DFT results

Task: estimate the r²SCAN result for Y3Ni7Si2 [R-3m].
Answer: reflectance at 450 nm 46 %, reflectance at 550 nm 55 %, reflectance at 633 nm 61 % and reflectance at 650 nm 60 %

Q: What does r²SCAN give for KCeCu2P2 [P-3m1]?
A: The reflectance at 450 nm is 34 %, the reflectance at 550 nm is 37 %, the reflectance at 633 nm is 40 % and the reflectance at 650 nm is 40 %.

Q: What does r²SCAN give for Mg3AgBi [P21/m]?
A: The reflectance at 450 nm is 64 %, the reflectance at 550 nm is 60 %, the reflectance at 633 nm is 61 % and the reflectance at 650 nm is 61 %.

Task: estimate the r²SCAN result for Ta2SiH [I4/mcm].
Answer: reflectance at 450 nm 49 %, reflectance at 550 nm 50 %, reflectance at 633 nm 48 % and reflectance at 650 nm 48 %

Task: estimate the r²SCAN result for Ca4Al3Sn [Pmm2].
Answer: reflectance at 450 nm 43 %, reflectance at 550 nm 44 %, reflectance at 633 nm 55 % and reflectance at 650 nm 55 %

Q: What does r²SCAN give for hexagonal Li<sub>2</sub>Sb [P-62c, #190]?
A: The reflectance at 450 nm is 40 %, the reflectance at 550 nm is 41 %, the reflectance at 633 nm is 41 % and the reflectance at 650 nm is 41 %.

Q: What does r²SCAN give for hexagonal SmNiAs [P-6m2, #187]?
A: The reflectance at 450 nm is 27 %, the reflectance at 550 nm is 33 %, the reflectance at 633 nm is 48 % and the reflectance at 650 nm is 50 %.

Q: What does r²SCAN give for rhombohedral ScMg<sub>3</sub>Rh<sub>4</sub> [R-3m, #166]?
A: The reflectance at 450 nm is 49 %, the reflectance at 550 nm is 53 %, the reflectance at 633 nm is 56 % and the reflectance at 650 nm is 57 %.